First-principles data

- InGaZnO4 (R3m) with Re on 11.1% of the Zn sites (1.4×10²¹ cm⁻³), crystal with Ga and Zn in separate layers, periodic array of neutral dopants, at the undoped r2SCAN lattice, site symmetry 1, no spin-orbit coupling: DFT-r2SCAN (remark: not checked against measurements; another form is close in energy, and other methods may prefer it) average majority-spin Re d-level energy in the conduction band above the valence-band edge 2.15 eV, bottom of the Re d level in the majority-spin channel of the conduction band, relative to the valence band maximum 1.94 eV, E_top − E_VBM of the majority-spin Re d resonance in the conduction band 2.34 eV, filling fraction of the majority-spin Re d state in the conduction band 100 %, share on Re of the majority-spin Re d level in the conduction band 60 %